Simulation summary

| Compound | Symmetry | System | Method | Remark | Result |
|---|---|---|---|---|---|
| Ru(0001), with a quarter layer of O in hcp hollows (2×2) | - | C atom (bonded to 4 C) of intact adsorbed tBuCOOH, coverage 0.99 per nm² | r2SCAN ΔSCF on r2SCAN+rVV10 geometries | not checked against measurements | initial-state part of the C 1s shift (relative to C bonded to 4 C in gaseous tBuCOOH, after adding the adsorbate-free surface's work function) 0.96 eV |
| low-density a-InGaZnO$_4$ model with ρ = 4.75 g·cm⁻³ | - | O atom (bonded to 2 In and 1 Ga; 3.03 Å from the defect) at an O vacancy (charge +2; the missing O was bonded to 2 In and 1 Ga; nearest metals In at 1.9 Å, In at 2.5 Å, Ga at 2.7 Å, Ga at 3.4 Å and In at 3.8 Å) | r²SCAN | such values missed their lab check; a learned potential made the glass | ¹⁷O quadrupolar coupling constant C_Q 4.95 MHz; η$_Q$ 0.60 |
| amorphous phase of In-Ga-Zn-O with 1:2:1 cation stoichiometry | - | Ga atom (bonded to 5 O; 3.61 Å from the defect) at an O vacancy holding one H (charge +1; as H on metal; the missing O was bonded to 1 Ga and 3 Zn; nearest metals Zn at 1.7 Å, Zn at 1.9 Å, Zn at 2.1 Å, Ga at 2.7 Å and In at 3.5 Å) | HSE06 on r2SCAN geometries | such values missed their lab check; a learned potential made the glass | nuclear quadrupole coupling constant C_Q of ⁷¹Ga 10.4 MHz |
| cubic-derived (Fm-3m) ZrO$_2$ (111) film with 5 layers of metal ions and vacuum on both sides | - | in-plane lattice relaxed, with areas as cut, bare, held to its symmetry | LDA on r2SCAN+rVV10 geometries | not checked against measurements; keeps its phase only while its symmetry is held | surface formation energy (mean of both faces) 1.0 J/m2; E$_{rel}$ (reference: bulk monoclinic P21/c) 386.3 meV per cation; magnitude of the vacuum potential step across the slab 0.00 eV |
| wurtzite zinc monoxide | - | vacancy–H defect pair (Va$_\text{Zn}$–H$_\text{i}$), defect charge +1, total spin 1, approximate point group Cs | DD-PBE0 on HSE06 geometries | - | total spin-up minus spin-down population of the H atoms 0.00 electrons; total spin-up minus spin-down population of the O atoms 1.95 electrons; total spin-up minus spin-down population of the Zn atoms 0.05 electrons |
| low-density amorphous SiO$_2$ | - | one CO2 molecule, energetically preferred site in one glass model, centered 3.04 Å from the nearest atom of the unperturbed network, closest approach O–O at 2.95 Å | r2SCAN on r2SCAN+rVV10 geometries | not checked against measurements; the glass is a bond-switching model | E(host + dissolved gas) − E(host) − E(free gas) -0.18 eV |
| the reaction SiFI3* → SiI3* + F* on Si-terminated CoSi2(111) | - | - | optB88-vdW//rev-vdW-DF2 | not checked against measurements | reaction energy with each species adsorbed separately -0.62 eV |
| gas-phase dissociation InMe3(SMe2) → InMe2(SMe2) + CH3 | - | - | B2GP-PLYP-D3(BJ)//ωB97X-D3(BJ) | not checked against measurements | BDE(0 K) 2.76 eV |
| the gas-phase dissociation NHF2⁻ (in loosely held pieces) → NF2⁻ + H | - | - | ωB97M-V//ωB97X-D3(BJ) | not checked against measurements | E$_{diss}$ at 0 K 3.82 eV |
| the reaction H2* → 2 H* on Mo(110) precovered with 2.3 C6H6 per nm² | - | 1.75 nm² cell | rev-vdW-DF2 | this method missed its lab check on clean surfaces' barriers | activation barrier relative to the adsorbed reactant 0.04 eV; reverse reaction barrier with respect to separately adsorbed products 0.98 eV; E$_a$,app (from the gas-phase reactant) -0.39 eV |
| reactant complex of the gas-phase reaction Ru(cyclo[CHCHCHCHN])(EtCp) + Si(OH)(OSiH3)3 → Ru(EtCp)(OH) + Si(OSiH3)3(cyclo[NCHCHCHCH]) | - | singlet; second reactant: a molecular model of a lone silanol; surface modeled: silica | ωB97X-D3(BJ) | - | entropy with respect to the infinitely separated reactants (298 K, 1 bar) -206.7 J/(mol K); Σq_Hirshfeld (atoms of reactant 1) 0.15 e |
| aqueous oxidation of the Si-H bond of Si(OSiH3)3-H (a cluster model of silicon's native oxide) by H2O2 with F⁻ | - | 3 additional explicit water molecules, 1 M preassociated etchant, stepwise oxidation | ωB97M-V/SMD//B3LYP-D4 | this method missed its lab check; the change with temperature is unreliable; probably too high, as this functional overestimates saddles with a long O-O bond | effective activation Gibbs energy at 80 °C (maximum rise above the lowest preceding minimum, reactants included) 125.3 kJ/mol; log₁₀(k$_{TST}$/s⁻¹) per bond (80 °C, [preassociated etchant] = 1 M) -5.7 |
| clean Si(001)-2x1 | - | reaction Ge2H6(g) → GeH3* + GeH3* (dissociative adsorption; the two halves go to facing atoms of two dimer rows) at whichever two nearby dimer atoms give the lowest path (bare Si and bare Si), lateral cell area of 2.36 nm² | rev-vdW-DF2//r2SCAN+rVV10 | r2SCAN+rVV10 missed its lab check on barriers; a state with two lone dangling bonds may have a lower, spin-polarized form | ΔE‡ (from the adsorbed state) 0.60 eV; E$_{TS}$ − E(separated reactants) -0.08 eV; reverse activation barrier E$_a$(rev) 1.76 eV; effective energy barrier (largest climb from any state to any later state on the path) 0.60 eV |
| iridium | #225 | As substituting for Ir at the (111) coherent twin boundary | r²SCAN | - | Bader charge of As at the site nearest the fault plane 0.34 e; shortest interatomic distance from As at the site adjacent to the fault plane (closest site) 2.734 Å; Q$_{Bader}$(As), far from the fault 0.35 e; shortest bond length of As in the bulk-like region away from the fault 2.726 Å; relaxation volume at a bulk-like site far from the fault plane 1.3 Å3 |
| the gas-phase reaction SiHF3 → SiF2 + HF | - | - | RPBE//PBE0-D3(BJ) | the same calculation in ωB97M-V missed its lab check on main-group barriers | activation enthalpy of an individual reaction step at 298 K 314.5 kJ/mol |
| free pair of neutral antimony and hafnium atoms | - | pair energy minus the sum of the isolated-atom energies, lowest state found | scalar-relativistic r2SCAN | not checked against measurements; lacks spin-orbit coupling, which matters here | interatomic potential energy U(r) at r = 1.8 Å 8.900 eV; interatomic potential energy U(r) at r = 2 Å 1.767 eV; interatomic potential energy U(r) at r = 2.2 Å -1.447 eV; interatomic potential energy U(r) at r = 2.4 Å -2.551 eV |